Computed values

1. amorphous InGaZnO4 of low density (5.24 g/cm³), O atom (neighbours Ga at 1.84 Å (which has 4 O), Ga at 1.85 Å (4 O), In at 2.16 Å (5 O); 2.94 Å from the defect) at an O vacancy (charge 0; the missing O was bonded to 2 Ga and 1 Zn; nearest metals Zn at 1.4 Å, Ga at 1.7 Å, Ga at 2.8 Å, Ga at 3.6 Å and In at 3.7 Å): HSE06 on r2SCAN geometries (remark: such values missed their lab check; a learned potential made the glass) ¹⁷O quadrupole coupling C_Q (eQV_zz/h) 5.89 MHz, electric field gradient asymmetry parameter 0.43
2. reaction Mo((CH3)3CN)2* + O* → Mo(CH3C(CH2)(CH3)N)((CH3)3CN)* + OH* on Mo(321): r2SCAN+rVV10//rev-vdW-DF2 (remark: this method puts whole depositions too far uphill) reaction energy relative to isolated adsorbed species, without coadsorbate interactions -0.27 eV